DFT results

[LAK on r²SCAN geometries] amorphous phase of In-Ga-Zn-O with 1:4:1 cation stoichiometry, O atom (bonded to 3 Ga; 3.97 Å from the defect) at an O vacancy (charge +2; the missing O was bonded to 3 Ga; nearest metals Ga at 1.8 Å, Ga at 2.1 Å, Ga at 2.3 Å, In at 2.8 Å and Ga at 3.3 Å) (remark: such values missed their lab check; a learned potential made the glass; includes a lasting rearrangement of the glass): electric quadrupole coupling constant C_Q of the O-17 nucleus = 5.01 MHz
[harmonic transition-state theory on optB88-vdW//rev-vdW-DF2] bond scission of adsorbed SiHF that gives SiF* and H* on iridium (111) (remark: the same calculation in rev-vdW-DF2 missed its lab check on barriers; the saddle is mainly another motion than the bond's breaking): log10 k_fwd (s⁻¹) at 200 °C = 11.7, log10 k_fwd (s⁻¹) at 300 °C = 11.8, log10 k_fwd (s⁻¹) at 400 °C = 11.9, log₁₀(k_−1/s⁻¹), reverse step, per site with θ = 1 for each reacting adsorbate, T = 300 °C = 5.1
[r2SCAN] wurtzite AlN with B on 16.7% of the cation sites, with the dopants filling adjacent basal planes in turn, stress-free, Al40B8N48 cell: longitudinal wave velocity along the c axis at constant electric displacement = 11.54 km s⁻¹
[ωB97M-V//ωB97X-D3(BJ)] reactant complex of the gas-phase reaction MoOF4 + Si(OH)3(Si(OH)3) → MoO(Si(OH)3)F3 + SiF(OH)3, singlet; second reactant: a molecular model of an oxygen vacancy, which is an Si-Si bond; surface modeled: silica (remark: not checked against measurements): H − H(separated reactants) at 298 K = -83.4 kJ/mol
[RPBE//rev-vdW-DF2] scission of the bond between Al and N(CH3)2 in Al(N(CH3)2)2(acac)* giving Al(N(CH3)2)(acac)* + N(CH3)2* on the Al/Rh-terminated RhAl(110) slab, acac: acetylacetonate (remark: the reactant is unbound in this method, so this means little; the top lies below the separated reactants or products): E_TS − E_IS, with the adsorbed reactant as initial state = -0.51 eV
[RPBE//rev-vdW-DF2] AlF adsorbed on Mo(110), 1.12 nm² of surface per periodic cell (remark: not checked against measurements; lies above a mixture of thinner and denser layers in rev-vdW-DF2): mean energy of adsorption per adsorbed species at 3.6 nm⁻² (more negative = stronger binding, zero = unbound) = -2.52 eV, mean energy of adsorption per adsorbed species at 5.3 nm⁻² (more negative = stronger binding, zero = unbound) = -2.50 eV, mean energy of adsorption per adsorbed species at 8.9 nm⁻² (more negative = stronger binding, zero = unbound) = -2.53 eV, mean energy of adsorption per adsorbed species at 11.6 nm⁻² (more negative = stronger binding, zero = unbound) = -2.43 eV, mean energy of adsorption per adsorbed species at 12.5 nm⁻² (more negative = stronger binding, zero = unbound) = -2.38 eV
[HSE06 ΔSCF on r²SCAN+rVV10 geometries] OH-terminated amorphous HfO2 (6.7 OH nm⁻²), C atom (bonded to 2 H, O and C) of intact adsorbed SiMe3(OEt), adsorbed at a surface density of 0.84 × 10¹⁴ per cm² (remark: not checked against measurements; one small patch, and a learned potential made the glass): core-level C 1s binding-energy shift (relative to C bonded to 2 H, O and C in gaseous SiMe3(OEt)) = -0.89 eV
[BEEF-vdW on rescaled rev-vdW-DF2 geometries] Hf substituting for one Si atom at a depth of 3.0 Å in Co/Si-terminated CoSi(100) (remark: the same calculation in rev-vdW-DF2 missed its lab check on pure metals): ΔE_seg (this site minus the equivalent site at 4.4 Å depth) = -0.12 eV
[r2SCAN] amorphous In-Ga-Zn oxide (In:Ga:Zn = 2:1:1), Zn atom (bonded to 5 O at 1.93 to 2.45 Å), defect-free, quenched sample 4 (remark: such values missed their lab check; a learned potential made the glass): ⁶⁷Zn quadrupolar coupling constant C_Q = -21.1 MHz, EFG asymmetry parameter η = 0.54
[r²SCAN+rVV10] clean Si(001)-2x1, reaction Si3H8(g) → Si2H5* + SiH3* (dissociative adsorption; the two halves go to facing atoms of two dimer rows) at whichever two nearby dimer atoms give the lowest path (bare Si and bare Si), cell cross-section 2.36 nm² parallel to the surface (remark: its electronic state is in doubt): Si-Si distance at the transition state (a bond that the reaction forms, shorter of two) = 2.63 Å, Si-Si distance at the transition state (a bond that the reaction forms, longer of two) = 2.70 Å, R(Si-Si) in the transition-state geometry, bond broken = 2.59 Å, lower bound on the TS imaginary frequency = 391 cm⁻¹
[rev-vdW-DF2//r²SCAN+rVV10] amorphous Al2O3 surface with an OH density of 7.2 nm⁻², reaction W(CO)6 → W(CO)5* + CO, cell footprint 1.11 nm² (remark: r2SCAN+rVV10 missed its lab check on barriers; includes a surface proton's move; one patch of a glass that a learned potential made; other bonds change too; the slab has a lower form): activation barrier from the adsorbed state = 1.30 eV
[B2GP-PLYP-D3(BJ)//ωB97X-D3(BJ)] gas-phase dissociative attachment (e + Lu(OH)3 → OH⁻ + Lu(OH)2) (remark: not checked against measurements): thermodynamic threshold (T = 0 K) = 3.38 eV
[r²SCAN+rVV10] free-standing TiO2 in the rutile structure (P42/mnm, (001) slab, thickness = 10 cation layers), 2×2 slab, coverage of 2 NH3 per 84 Å² on each face (remark: not checked against measurements; sensitive to the arrangement of H; the k-mesh can miss a band edge): mean electron affinity χ of the two faces, referenced to the bulk conduction band minimum = 3.15 eV
[ωB97M-V//ωB97X-D3(BJ)] gas-phase dissociation SeMe(iPr)⁻ (in loosely held pieces) → SeMe + iPr⁻ (remark: not checked against measurements; the ion is at best metastable): reaction energy for dissociation at 0 K = 2.19 eV
[DD-PBE0 on HSE06 geometries] ordered Hf0.5Zr0.5O2 in No. 7, hafnium-site copper, polar orthorhombic phase, Hf and Zr in alternate (001) planes, charge -1, spin 1, about C1 symmetry, nucleus: Cu with 5 O at 1.93 to 2.09 Å, part of the defect and with the most spin (remark: not checked against measurements): ⁶³Cu quadrupole coupling constant C_Q = -16.3 MHz
[harmonic transition-state theory on rev-vdW-DF2] carbon-depositing step CC(O)O* → CO2* + C* on the (111) face of copper (remark: this method missed its lab check on barriers): log10 k_fwd (s⁻¹) at 200 °C = 5.6, log10 k_fwd (s⁻¹) at 300 °C = 7.0, log10 k_fwd (s⁻¹) at 400 °C = 8.0, log₁₀(k_−1/s⁻¹), reverse step, per site with θ = 1 for each reacting adsorbate, T = 300 °C = 8.7